When CGe4Si (P3m1) (at 4.5 GPa) is calculated with DFT (LDA), the mean atomic volume is 17.1 Å³/atom. When H3KNa2 (Immm) is calculated with DFT (LDA) (remark: doubtful), the effective mass of electrons is 0.49 m_e. When MoIr7 (Fm-3m) is calculated with DFT (r2SCAN), the density is 20.91 g cm⁻³, the average nearest-neighbor distance is 2.725 Å, the a is 7.707 Å and the mean distance between the molybdenum site and the 12 closest atoms is 2.725 Å. When ordered Cd0.25Zn0.75Se0.25Te0.25S0.5 (Pmm2) is calculated with DFT (r2SCAN), the lowest q = 0 optical phonon frequency ν_opt (minus sign if imaginary) is 47.96 cm-1. We ran vdW-DF3-opt1 on CsMg4P3 (P4/mmm) and found that its formation energy per atom is -0.72 eV per atom. When MgRhRuTi (F-43m) is calculated with PET-MAD-S 1.6 (machine-learned potential), the lowest q = 0 optical phonon frequency ν_opt (minus sign if imaginary) is 188.1 cm-1. When CuGa2Ru (P4/mmm) (on the lattice of RuIrGa2) is calculated with LDA (VWN), the DOS near EF (about ±0.2 eV) is 0.495 states/eV per atom and the Fermi velocity averaged over the Fermi surface is 5.317 10⁵ m/s. We ran vdW-DF2 on AsF3O4Sn3 (R3) and found that its formation energy per atom is -1.90 eV per atom.